With r2SCAN meta-GGA, we obtain for tetragonal Ni$_{2}$Pd$_{2}$Pt$_{5}$(001) surface (I4/mmm) a vacuum work function of 5.0 eV. With r2SCAN meta-GGA, we obtain for the (110) surface of L12 Pt3Ga (Pm-3m) a vacuum work function of 5.0 eV. With r2SCAN meta-GGA, we obtain for tetragonal NbNi$_{2}$Si$_{2}$(103) surface (I4/mmm) (ISPIN = 1) a vacuum work function of 4.5 eV. With DFT (PBEsol), we obtain for the (101) surface of HfZr2Ge (P42/n) a vacuum work function of 3.7 eV. Calculations on tetragonal Fe$_{4}$Pt$_{3}$Au(100) surface (I4/mmm) with r2SCAN meta-GGA yield a vacuum work function of 4.5 eV. With r2SCAN meta-GGA, we obtain for tetragonal Ru$_{3}$Si(102) surface (P4/mmm) a vacuum work function of 5.1 eV. Calculations on rhombohedral Sc$_{2}$HfTaRu$_{4}$(11-20) surface (R-3m) with r2SCAN meta-GGA yield a vacuum work function of 4.2 eV. With r2SCAN meta-GGA, we obtain for the (10-12) surface of ThRuGaH2 (P63/mmc) a vacuum work function of 3.9 eV.